Computed values

Crystal & Symmetry & Case & Functional & Remark & Density of states within about 0.4 eV of the Fermi level [states/eV per atom] \\
\hline
2H-NbS2 & P63/mmc & neutral N interstitial, 24-atom cell & rev-vdW-DF2 & doubtful & 0.477 \\
rhombohedral Si$_7$C & #146 & - & DFT (PBEsol) & doubtful & 0.144 \\